Simulation summary

DFT (r2SCAN) predicts that cubic cesium tin hydride (Cs2SnH6) (Fm-3m) has a mean atomic volume of 19.9 Å³/atom.
r2SCAN+rVV10 predicts that Ba6PdTe3 (P-3m1) has a mean atomic volume of 47.1 Å³/atom.
r2SCAN+rVV10 gives TmCuZnS3 (R3m) a mean atomic volume of 19.3 Å³/atom.
r2SCAN+U gives tetragonal magnesium cadmium manganese oxide (Mg14CdMnO16) (P4/mmm) a mean atomic volume of 9.7 Å³/atom.
r2SCAN+rVV10 gives CsHTe (I4/m) a mean atomic volume of 32.4 Å³/atom.
vdW-DF-cx predicts that orthorhombic thorium protactinium telluride (ThPa2Te3) (Cmcm) has a mean atomic volume of 27.2 Å³/atom.
r2SCAN+rVV10 gives LaInSe2 (Fd-3m) a mean atomic volume of 31.2 Å³/atom.
DFT (r2SCAN) predicts that monoclinic iron nickel boride (FeNiB2) (P21/m) has a mean atomic volume of 7.9 Å³/atom.
DFT (r2SCAN) gives orthorhombic AgGa2AsS2 (Pnnm) a mean atomic volume of 22.3 Å³/atom.
DFT (r2SCAN) predicts that TiIn3 (I4/mmm) has a mean atomic volume of 21.0 Å³/atom.
r2SCAN+U predicts that orthorhombic nickel palladium oxide (NiPdO2) (Pmna) has a mean atomic volume of 11.8 Å³/atom.
r2SCAN+D4 predicts that trigonal lithium silver telluride (Li2Ag4Te3) (P-3m1) has a mean atomic volume of 24.0 Å³/atom.
DFT (r2SCAN) gives FeCoNi2 (P4/mmm) a mean atomic volume of 11.0 Å³/atom.
r2SCAN+U predicts that monoclinic potassium sodium nickel oxide (K3NaNi2O4) (C2/m) has a mean atomic volume of 18.3 Å³/atom.
r2SCAN+rVV10 predicts that K2Ge2Se3 (C2/m) has a mean atomic volume of 28.6 Å³/atom.
r2SCAN+rVV10 gives tetragonal niobium molybdenum lead telluride (Nb2MoPb5Te2) (P4/mmm) a mean atomic volume of 26.3 Å³/atom.
r2SCAN+rVV10 gives PoTe (P2) a mean atomic volume of 35.6 Å³/atom.
DFT (r2SCAN) predicts that SrIn4O6 (Cmcm) has a mean atomic volume of 14.4 Å³/atom.
DFT (r2SCAN) predicts that cubic zirconium sulfide (Zr7S8) (Fm-3m) has a mean atomic volume of 18.6 Å³/atom.
DFT (r2SCAN) predicts that trigonal intermetallic Fe2Co3Al (P-3m1) has a mean atomic volume of 11.4 Å³/atom.
DFT (r2SCAN) predicts that Tm6YS8 (Fm-3m) has a mean atomic volume of 21.1 Å³/atom.
r2SCAN+rVV10 predicts that monoclinic indium gallium tin telluride (In2Ga2SnTe4) (C2) has a mean atomic volume of 33.2 Å³/atom.
DFT (r2SCAN) predicts that monoclinic CdZnSiTe2Se2 (C2) has a mean atomic volume of 28.3 Å³/atom.
DFT (r2SCAN) gives orthorhombic intermetallic DyZnGa (Pnma) a mean atomic volume of 19.7 Å³/atom.
r2SCAN+U gives CuPd4O5 (C2/c) a mean atomic volume of 12.2 Å³/atom.
DFT (r2SCAN) gives Hf2TiB6 (P6/mmm) a mean atomic volume of 9.4 Å³/atom.
DFT (r2SCAN) gives LiCaAg2SnBi (P-4m2) a mean atomic volume of 25.2 Å³/atom.
r2SCAN+rVV10 predicts that orthorhombic potassium pentaselenide (K2Se5) (Cmcm) has a mean atomic volume of 28.0 Å³/atom.
r2SCAN+rVV10 predicts that orthorhombic CdGa4As2Se4 (C222) has a mean atomic volume of 24.4 Å³/atom.
HSEsol predicts that tetragonal CdAlSiAs3 (I-42d) has a mean atomic volume of 23.0 Å³/atom.
r2SCAN+rVV10 predicts that NaGaSnP2 (P63mc) has a mean atomic volume of 22.7 Å³/atom.
r2SCAN+U predicts that trigonal chromium oxide (Cr16O25) (P-3) has a mean atomic volume of 10.7 Å³/atom.